{"compound": "atomic fluorine occupying a subsurface interstice of silicon/titanium-terminated Ti5Si3(0001)", "system": "2.1 F atoms/nm², most stable site up to 2.15 Å deep", "method": "BEEF-vdW on rescaled rev-vdW-DF2 geometries", "remark": "the same calculation in rev-vdW-DF2 missed its lab check on pure metals; not fully relaxed; reference state: not fully relaxed", "energy relative to F on the surface [eV]": 1.53}
{"compound": "subsurface interstitial F under the Co/Si-terminated CoSi2(110) surface", "system": "the most weakly bound atom of an adsorbed layer of 9.9 F atoms/nm² (8 per cell), with the others left on the surface, most stable site up to 2.15 Å deep", "method": "rev-vdW-DF2", "remark": "this method missed its lab check on pure metals; the layer reconstructs the surface, and other reconstructions may be lower; reference state: metastable, as a structure with a displaced host atom lies lower", "energy relative to F on the surface [eV]": 3.04}
{"compound": "subsurface interstitial F under the Rh(100) surface", "system": "the most weakly bound atom of an adsorbed layer of 10.4 F atoms/nm² (6 per cell), with the others left on the surface, most stable site 2.15 to 4.3 Å deep", "method": "RPBE on rescaled rev-vdW-DF2 geometries", "remark": "the same calculation in rev-vdW-DF2 missed its lab check on pure metals", "energy relative to F on the surface [eV]": 4.53}
{"compound": "subsurface F interstitial in Si/Ti-terminated C54-TiSi2(131)", "system": "axes a < b < c, the most weakly bound atom of an adsorbed layer of 5.4 F atoms/nm² (4 per cell), with the others left on the surface, most stable site up to 2.15 Å deep", "method": "r2SCAN+rVV10 on rescaled rev-vdW-DF2 geometries", "remark": "the same calculation in rev-vdW-DF2 missed its lab check on pure metals", "energy relative to F on the surface [eV]": 2.42}
{"compound": "F absorbed interstitially just under the Si-terminated PtSi(011) surface", "system": "axes b < a < c, the most weakly bound atom of an adsorbed layer of 10.1 F atoms/nm² (8 per cell), with the others left on the surface, most stable site up to 2.37 Å deep", "method": "r2SCAN+rVV10 on rescaled rev-vdW-DF2 geometries", "remark": "the same calculation in rev-vdW-DF2 missed its lab check on pure metals; the layer reconstructs the surface, and other reconstructions may be lower; metastable, as a structure with a displaced host atom lies lower; reference state: metastable, as a structure with a displaced host atom lies lower", "energy relative to F on the surface [eV]": 3.05}